Relaxed structures from a DFT study of gaseous SeCl(NiPr2); name: chloro(diisopropylamido)selenium

They can include metastable forms and fragments. An ion may have rearranged or come apart. Learned potentials proposed many of the starting structures.

The neutral form of SeCl(NiPr2) (6 C, 1 Cl, 14 H, 1 N and 1 Se atoms, singlet), relaxed in ωB97X-D3(BJ):
23
pbc="F F F"
Se -2.417 -0.108 -0.584
Cl -2.677 2.039 -1.105
C 0.432 0.684 -1.973
C 0.355 -0.418 -0.917
C 0.306 -1.809 -1.547
N -0.772 -0.24 0.025
C -0.475 0.219 1.397
C 0.324 -0.837 2.163
C 0.199 1.592 1.42
H -0.445 0.65 -2.637
H 1.335 0.551 -2.59
H 0.466 1.682 -1.512
H 1.262 -0.359 -0.296
H 0.302 -2.589 -0.77
H 1.175 -1.969 -2.203
H -0.606 -1.921 -2.155
H -1.459 0.315 1.881
H 0.446 -0.527 3.213
H -0.196 -1.807 2.145
H 1.332 -0.976 1.742
H 1.199 1.56 0.96
H 0.324 1.934 2.46
H -0.41 2.333 0.882

The cation of SeCl(NiPr2) (6 C, 1 Cl, 14 H, 1 N and 1 Se atoms, charge +1, doublet), relaxed in ωB97X-D3(BJ):
23
pbc="F F F"
Se -1.638 -1.834 0.046
Cl -3.174 -1.268 1.37
C -0.348 0.326 -2.187
C 0.397 -0.316 -1.016
C 1.038 -1.656 -1.379
N -0.52 -0.463 0.149
C -0.371 0.408 1.341
C 0.961 0.097 2.028
C -0.537 1.876 0.954
H -1.133 -0.344 -2.572
H 0.364 0.52 -3.003
H -0.81 1.28 -1.899
H 1.181 0.367 -0.663
H 1.545 -2.11 -0.515
H 1.784 -1.496 -2.171
H 0.302 -2.371 -1.785
H -1.186 0.132 2.021
H 1.014 0.673 2.964
H 1.042 -0.971 2.28
H 1.824 0.386 1.41
H 0.264 2.221 0.283
H -0.489 2.485 1.868
H -1.51 2.057 0.475

The anion of SeCl(NiPr2) (6 C, 1 Cl, 14 H, 1 N and 1 Se atoms, charge -1, doublet), relaxed in ωB97X-D3(BJ):
23
pbc="F F F"
Se -2.472 -1.312 -0.326
Cl 2.954 1.472 0.053
C -0.438 0.623 -2.131
C 0.084 -0.249 -0.992
C 0.645 -1.578 -1.492
N -0.954 -0.462 0.035
C -0.7 0.059 1.39
C 0.524 -0.615 2.015
C -0.564 1.584 1.373
H -1.245 0.114 -2.684
H 0.389 0.851 -2.822
H -0.824 1.577 -1.741
H 0.91 0.299 -0.507
H 1.025 -2.177 -0.65
H 1.487 -1.382 -2.174
H -0.126 -2.161 -2.022
H -1.596 -0.215 1.967
H 0.622 -0.293 3.065
H 0.412 -1.711 1.997
H 1.45 -0.321 1.494
H 0.353 1.896 0.846
H -0.489 1.956 2.408
H -1.446 2.045 0.9

The neutral form of Se(NiPr2) (6 C, 14 H, 1 N and 1 Se atoms, doublet), relaxed in ωB97X-D3(BJ):
22
pbc="F F F"
Se -2.164 1.457 0.439
C -1.331 -1.16 -1.427
C -0.601 -0.839 -0.123
C -1.145 -1.645 1.056
N -0.63 0.606 0.161
C 0.645 1.338 0.215
C 1.531 0.831 1.355
C 1.357 1.319 -1.139
H -2.397 -0.902 -1.339
H -0.906 -0.587 -2.266
H -1.248 -2.234 -1.658
H 0.461 -1.099 -0.254
H -0.588 -1.416 1.977
H -1.059 -2.725 0.854
H -2.205 -1.403 1.224
H 0.362 2.377 0.438
H 1.853 -0.21 1.193
H 2.439 1.45 1.431
H 0.994 0.884 2.314
H 0.698 1.713 -1.927
H 2.262 1.946 -1.098
H 1.672 0.302 -1.424

The cation of Se(NiPr2) (6 C, 14 H, 1 N and 1 Se atoms, charge +1, singlet), relaxed in ωB97X-D3(BJ):
22
pbc="F F F"
Se -0.609 0.668 -2.089
C -1.482 1.09 1.296
C -1.152 -0.19 0.52
C -2.384 -0.879 -0.044
N -0.153 0.174 -0.532
C 1.276 0.074 -0.104
C 1.73 -1.368 -0.362
C 2.17 1.106 -0.77
H -0.581 1.583 1.689
H -2.024 1.796 0.648
H -2.129 0.832 2.147
H -0.606 -0.883 1.177
H -2.111 -1.74 -0.673
H -3.011 -0.19 -0.628
H -2.986 -1.249 0.799
H 1.24 0.255 0.981
H 1.763 -1.565 -1.445
H 1.07 -2.106 0.117
H 2.742 -1.499 0.047
H 3.157 1.067 -0.287
H 2.31 0.902 -1.841
H 1.77 2.124 -0.647

The anion of Se(NiPr2) (6 C, 14 H, 1 N and 1 Se atoms, charge -1, singlet), relaxed in ωB97X-D3(BJ):
22
pbc="F F F"
Se -0.658 1.027 -1.951
C -1.984 1.289 1.103
C -1.025 0.144 0.755
C -1.83 -1.099 0.331
N -0.018 0.621 -0.187
C 1.279 -0.043 -0.12
C 1.405 -1.38 -0.875
C 2.377 0.922 -0.582
H -1.416 2.158 1.471
H -2.523 1.602 0.196
H -2.714 0.98 1.873
H -0.474 -0.116 1.683
H -1.188 -1.985 0.22
H -2.308 -0.903 -0.642
H -2.609 -1.334 1.08
H 1.457 -0.25 0.956
H 1.104 -1.229 -1.923
H 0.756 -2.157 -0.443
H 2.445 -1.752 -0.844
H 3.379 0.475 -0.454
H 2.223 1.172 -1.643
H 2.321 1.859 -0.005
